DFT results

PET-OMAD-S (machine-learned potential) run on yttrium aluminum indium nitride (YAlInN₃) (P3m1), (11-20) facet, d_slab = 9.7 Å finished: surface energy = 1.7 J/m2
PBE run on InAuCuSb (P3m1), (11-20) surface, 6.5 Å film finished: surface energy = 0.7 J/m2
PBE run on ScCoTe (F-43m) finished: volume = 19 Å³/atom
PBEsol run on RuAl2 (I4/mmm), neutral Ru vacancy, under -0.5% of biaxial strain in the (001) plane, 27-atom cell finished: mean outward shift of the defect site's first shell of neighbours = -0.028 Å, largest shift of a host atom = 0.075 Å
HSE06@PBE run on Pd2 Pt2 S4 Se3 Te1, ultrathin sheet finished: computed band gap = 2.0 eV
mBJ run on half-Heusler LiMgBi (F-43m), neutral V(Bi), 24 atoms/cell finished: computed widest gap near the Fermi level = 0.346 eV, computed gap between filled and empty levels = 0.000 eV; vs lab value: undoped LiMgBi (antifluorite type, F-43m): band gap 0.4 eV
LDA run on MgAg (Pm-3m), (110) surface, 6.9 Å film finished: mean distance to the nearest neighbour = 2.759 Å, distance between the film's outermost nuclei = 4.720 Å, shortest distance between two atoms = 2.708 Å
PBEsol run on barium calcium antimonide (BaCaSb₄) (Pm), neutral Ca(Sb) (site 1 of 4), 24 atoms/cell finished: mean outward shift of the defect site's first shell of neighbours = 0.022 Å, largest shift of a host atom = 0.295 Å
PBE run on Ge2 Hg3 Mg1 Se8 (C2) finished: formation energy = -0.4 eV/atom
r2SCAN run on C1 N2 Nb2 Ta1 (P3m1), W(Nb) (next to 6 N), 1 out of 8 finished: density of states within about 0.4 eV of the Fermi level = 0.294 states/eV per atom
HSEsol run on Al3 As3 Ga2 P2 (Imm2) finished: computed smallest direct gap = 2.044 eV
rev-vdW-DF2 run on Mo1 Re1 S2 Te2 (Imm2) (remark: doubtful: it includes the strain energy of another functional's geometry) finished: formation energy = -0.6 eV/atom
PET-OMat-S (machine-learned potential) run on Ca-Pd-Cd compound Ca₂PdCd (Amm2), (010) facet, d_slab = 8.3 Å finished: surface energy = 0.5 J/m2
r2SCAN run on AuTlSe2 (I-4m2), (100) surface, 5.5 Å film finished: mean distance to the nearest neighbour = 2.614 Å, distance between the film's outermost nuclei = 5.342 Å, shortest distance between two atoms = 2.317 Å
PBE0@PBE run on Ge1 Si3(001) (P2/m), 20.1 Å film with H-terminated surfaces finished: ionization energy = 5.0 eV
r2SCAN run on lithium indium silver oxide (LiInAg₆O₄) (R-3m) finished: mean electron effective mass = 0.32 m_e